Calculated properties

r²SCAN predicts that tetragonal Ga₂Zr₂Sc (P4/mbm) has an electric field gradient (EFG) V_zz at scandium nuclei of 2.30 ×10²¹ V/m², a η of the EFG at Sc of 0.00, a Sc NQCC (absolute value) of 12.2 MHz, a Sc NQR frequency ν_NQR (highest line) of 2.62 MHz, an electric field gradient (EFG) V_zz at zirconium nuclei of 5.53 ×10²¹ V/m² and a η of the EFG at Zr of 0.13. r²SCAN gives orthorhombic Co₂MnY₂ (Immm) a stiffness coefficient c44 of 19.5 GPa, a stiffness coefficient c55 of 38.0 GPa and a stiffness coefficient c66 of 40.1 GPa. r2SCAN shifted to the HSE06 gap gives KAg2Cd2F7 (Imm2) a photon energy hν at the 1 per micron onset of direct absorption of 3.80 eV, a calculated optical absorption onset relative to E_g of 1.18 eV, a photon energy hν at the 10 per micron onset of direct absorption of 5.92 eV, a direct contribution to the absorption coefficient at 589 nm of 0.00 per μm and an ideal solar cell efficiency for a 0.5 μm thick absorber with direct absorption only of 0.3 %. r²SCAN predicts that cubic IrCo₂Fe (Fm-3m) has an average partial charge on iron by Bader partitioning of 0.51 e, an average partial charge on cobalt by Bader partitioning of 0.23 e and an average partial charge on iridium by Bader partitioning of -0.98 e. r²SCAN gives hexagonal Ga₃In₆Ba₂ (P-62m) a nearest-neighbour In–Ga distance of 2.79 Å and a nearest-neighbour Ba–In distance of 3.49 Å. r²SCAN predicts that orthorhombic CoY₇Se₅ (Cmc2₁) has a net magnetic moment μ of 0.0 Bohr magnetons per atom. r2SCAN+rVV10 predicts that trigonal RbFr₂Br₃ (P-3m1) has a hole eff. mass (ab plane) of 6.5 m_e and a m_h* (∥ c) of 4.8 m_e. r2SCAN+rVV10 predicts that monoclinic CsGeICl₂ (Cm) has an electron DOS effective mass of 0.48 m_e, an effective density of states in the conduction band at 300 K of 8.3e+18 cm⁻³, an energy separation between the two lowest conduction bands of 0.75 eV, an effective mass (holes) of 0.14 m_e, a m*_DOS,h of 0.21 m_e and an effective density of states at the valence band edge at 300 K of 2.4e+18 cm⁻³.